According to HISS+SOC, Ca₁₀H₁₀BrCl₁₉ [P1] has a computed maximum gap around the Fermi energy of 7.722 eV and a computed electronic gap between occupied and empty levels of 7.722 eV. At the HSE level, neutral V_Au (4-fold site) in Sr₂MgAu₃Al₄ [P4̄m2] (cell size N_atoms = 30) shows a mean density of states in a window of roughly ±0.4 eV centred on E_F of 0.426 states/eV per atom. At the r2SCAN+rVV10 level, As_Ge (next to 2 Ge and 2 Si) in GeSi₂ [Fmmm] (1 in every 12 substituted) shows an energy of substitution of 0.34 eV. According to r²SCAN, neutral V_Sc in Ba₂ScPbO₆ [Fm3̄m] (cell size N_atoms = 40) (remark: doubtful: the average over energy may be far from the value at the Fermi level itself, and can even change the other way) has a mean density of states in a window of roughly ±0.4 eV centred on E_F of 0.851 states/eV per atom.